Q: What does RPBE at r2SCAN's lattice give for the $\mathrm{Si_{Hf}}$-$\mathrm{W_{Hf}}$ complex in ordered Hf$_{0.5}$Zr$_{0.5}$O$_{2}$ (space group #7) (polar orthorhombic phase, Hf and Zr in alternate (001) planes, charge +2, C1 symmetry)?
A: The average distance between the defect Si and its 4 neighbouring O atoms in a supercell of 96 lattice sites sampled at a single k-point is 1.683 Å.

Q: What does r2SCAN meta-GGA give for the $\mathrm{Ge_{Y}}$-$\mathrm{Si_{Y}}$ complex in bixbyite Y$_{2}$O$_{3}$ (charge +2, C1 symmetry)?
A: The ⟨d(Si–O)⟩ over 4 O neighbors of the defect Si is 1.684 Å and the total spin magnetic moment is 0 Bohr magnetons.